With r2SCAN, we obtain for Rh2Ni2Mg3In (Fmmm) (+3% biaxial strain in the (100) plane) a minimum optical phonon frequency ω_min at the Γ point (imaginary modes negative) of 64.68 cm⁻¹. Calculations on NaGeP (P63mc) with PET-OMat-S (machine-learned potential) yield a minimum optical phonon frequency ω_min at the Γ point (imaginary modes negative) of 44.90 cm⁻¹, a directionally averaged lattice thermal conductivity κL at 300 K of 4.129 W/m-K, a κ_lat ⊥ c at 300 K of 5.364 W/m-K, a lattice thermal conductivity in the c direction at 300 K of 1.659 W/m-K and an average κL at 300 K (isotopically pure) of 4.264 W/m-K. With PET-OMat-S (machine-learned potential), we obtain for Sr2IrNi2 (Immm) a minimum optical phonon frequency ω_min at the Γ point (imaginary modes negative) of 81.64 cm⁻¹. Calculations on NaCaBi (F-43m) with LDA yield a minimum optical phonon frequency ω_min at the Γ point (imaginary modes negative) of 143.9 cm⁻¹. With r2SCAN, we obtain for Fr2AgAsCl6 (Fm-3m) ((001) biaxial strain, ε = -2.4%) a minimum optical phonon frequency ω_min at the Γ point (imaginary modes negative) of 33.54 cm⁻¹, a mean electronic dielectric constant ε∞ of 4.623, a long-wavelength refractive index n∞ averaged over polarisation directions of 2.150 and a birefringence n∥ − n⊥ relative to the optic axis of -0.097. With HSE06, we obtain for CsRb2Ir3S6 (Cm) (-2% biaxial strain in the (001) plane) a minimum optical phonon frequency ω_min at the Γ point (imaginary modes negative) of 67.00 cm⁻¹. Calculations on Al3GaSb2Bi2 (Fmm2) with CAM-B3LYP+SOC yield a minimum optical phonon frequency ω_min at the Γ point (imaginary modes negative) of 66.04 cm⁻¹. Calculations on ZrIn2Si (I4/mmm) with PBEsol yield a minimum optical phonon frequency ω_min at the Γ point (imaginary modes negative) of 81.49 cm⁻¹, a phonon resistivity ρph perpendicular to c at T = 300 K of 29.97 micro-ohm cm, a phonon-limited resistivity along the c axis at 300 K of 23.46 micro-ohm cm, an electron-phonon interaction constant lambda of 0.688 and an electron mean free path at 300 K of 4.732 nm.